DFT results

Within GGA-PBEsol, orthorhombic ordered Ta<sub>2</sub>W<sub>0.5</sub>Mo<sub>0.5</sub>Cu [Amm2, orthorhombic] is found to have a Θ<sub>D</sub> (elastic) of 302.6 K.

tetragonal Ti<sub>2</sub>ZnSn [I4/mmm, tetragonal] was studied in HSE, where its Θ<sub>D</sub> (elastic) equals 419.5 K.

Within GGA-PBEsol, orthorhombic Sc<sub>2</sub>HfN<sub>3</sub> [Immm, orthorhombic] is found to have a Θ<sub>D</sub> (elastic) of 716.7 K.

orthorhombic SrSnSSe [Pmm2, orthorhombic] was studied in LDA, where its Θ<sub>D</sub> (elastic) equals 240.6 K.

Within r²SCAN, rhombohedral copper indium sulfide (CuInS<sub>2</sub>) [R3m, rhombohedral] is found to have a Θ<sub>D</sub> (elastic) of 269.5 K. In experiments on CuInS2 (roquesite, I-42d), the Debye temperature is 273 K (extrapolated to 0 K).

Within vdW-DF-cx, trigonal Ba<sub>2</sub>SrSb<sub>2</sub> [P-3m1, trigonal] is found to have a Θ<sub>D</sub> (elastic) of 145.7 K.

Within SevenNet-l3i5 (machine-learned potential), monoclinic ordered Al<sub>0.5</sub>Ga<sub>0.5</sub>SbO<sub>4</sub> [P2, monoclinic] is found to have a Θ<sub>D</sub> (elastic) of 611.3 K.

Ti2Cu [P21/m] was studied in GGA-PBEsol, where its Θ<sub>D</sub> (elastic) equals 335.6 K.

trigonal BeZn<sub>5</sub>S<sub>4</sub>Se<sub>2</sub> [P3m1, trigonal] was studied in GGA-PBEsol, where its Θ<sub>D</sub> (elastic) equals 348.3 K.

InAl3N2As2 [P3m1] was studied in GGA-PBEsol, where its Θ<sub>D</sub> (elastic) equals 353.9 K.

HfZrZnAg [P4mm] was studied in GGA-PBEsol, where its Θ<sub>D</sub> (elastic) equals 240.4 K.

orthorhombic Ni<sub>4</sub>AgIn [Cmmm, orthorhombic] was studied in GGA-PBEsol, where its Θ<sub>D</sub> (elastic) equals 343.0 K.

Within GGA-PBEsol, tetragonal NiNbAl<sub>2</sub> [P4/mmm, tetragonal] is found to have a Θ<sub>D</sub> (elastic) of 525.6 K.

trigonal CaAg<sub>2</sub>Se<sub>2</sub> [P-3m1, trigonal] was studied in LDA, where its Θ<sub>D</sub> (elastic) equals 242.7 K.

MgPb2Sn2Te5 [Imm2] was studied in GGA-PBEsol, where its Θ<sub>D</sub> (elastic) equals 203.9 K.

Within MACE-MPA-0 (machine-learned potential), orthorhombic Rb<sub>2</sub>CaClI<sub>3</sub> [Immm, orthorhombic] is found to have a Θ<sub>D</sub> (elastic) of 124.8 K.

Within HSE, monoclinic Ag<sub>2</sub>P<sub>2</sub>O<sub>7</sub> [C2/m, monoclinic] is found to have a Θ<sub>D</sub> (elastic) of 365.3 K.

Within HSE, orthorhombic TiNbPtAl<sub>3</sub> [Amm2, orthorhombic] is found to have a Θ<sub>D</sub> (elastic) of 452.0 K.

Within LDA, NaBeP [P-6m2] is found to have a Θ<sub>D</sub> (elastic) of 541.3 K.

Within HSE, Hf3Zn [P4/mmm] is found to have a Θ<sub>D</sub> (elastic) of 274.9 K.

rhombohedral potassium rubidium scandium chloride (KRb2ScCl6) [R-3] was studied in PET-OMat-S (machine-learned potential), where its Θ<sub>D</sub> (elastic) equals 115.9 K.

Within GGA-PBEsol, CdZn4S5 [R3m] is found to have a Θ<sub>D</sub> (elastic) of 317.9 K.

Al5P4As [Imm2] was studied in PET-OMat-S+D3(BJ) (machine-learned potential), where its Θ<sub>D</sub> (elastic) equals 494.2 K.

Within HSE, CsLiO2Cl [Cm] is found to have a Θ<sub>D</sub> (elastic) of 157.0 K.